rhombohedral InAlAsBi (R3m), substitutional Se impurity at the As site, 1 in 7 | PBE+D3(BJ) (remark: doubtful: it includes the strain energy of another functional's geometry) | substitution energy -0.06 eV
AuCu3-type YIn3 (1 1 1) surface (Pm-3m), 5.3 Å film | r2SCAN+rVV10 | work function 3.60 eV
orthorhombic aluminum hydride (AlH3) (Pnnm), (0 1 0) surface plane, 11.0 Å film | DFT-PBEsol | electron affinity 3.44 eV
rhombohedral SiC (11-20) surface (R-3m), 9.2 Å film | non-SCC DFTB (tight binding) | surface energy 2.34 J/m2 [measured: SiC (hexagonal, P63mc): mean surface energy 3 J/m²]
C15 HfMo2, neutral Mo monovacancy, 24-atom cell | DFT-PBEsol | density of states within about 0.4 eV of the Fermi level 0.778 states/eV per atom
hexagonal magnesium telluride (MgTe) (P6_3mc), (10-10) surface plane, 8.0 Å film | vdW-DF-cx | ionization potential 5.62 eV
B20 NiSi (0 0 1) surface (P2_13), 8.9 Å film | vdW-DF-C09 (remark: doubtful: it includes the strain energy of another functional's geometry) | surface energy 1.35 J/m2
orthorhombic intermetallic WMn (Cmmm) | DFT-PBEsol | density of states within about 0.2 eV of the Fermi level 0.877 states/eV per atom | mean Fermi velocity 4.474 10⁵ m/s | spin polarisation near the Fermi level 38.40 % | largest spin moment on one atom 1.442 μB
Bi4S3Te3, As substituting for S (3-fold site) in a sheet, 1 in 6 | DFT-PBE | largest spin moment on one atom 0.207 μB
monoclinic GeSiO4 (C2) | SevenNet-l3i5+D3(BJ) (machine-learned potential) | formation energy -2.22 eV/atom
B1 HfN, substitutional S impurity at the N site, 1 in 16 | optB88-vdW | density of states within about 0.4 eV of the Fermi level 0.304 states/eV per atom
AgAl (P-6m2), (11-20) surface, 8.8 Å film | DFT-PBEsol | work function 4.17 eV